First-principles data

amorphous InSnOx (In:Sn = 61:39) by DFT (r2SCAN) (remark: a learned potential made the glass) -> static dielectric constant 15.764
amorphous In₀.₄₈Hf₀.₂₄Sn₀.₁₆W₀.₁₂O₁.₈₈ by DFT (r2SCAN) (remark: a learned potential made the glass) -> static dielectric constant 17.565
non-crystalline 74SiO$_{2}$-20ZnO-6TiO$_{2}$ (mol%) by DFT (r2SCAN) (remark: a learned potential made the glass) -> static dielectric constant 5.531
amorphous Ta60Ba40 oxide by DFT (r2SCAN) (remark: a learned potential made the glass) -> static dielectric constant 14.008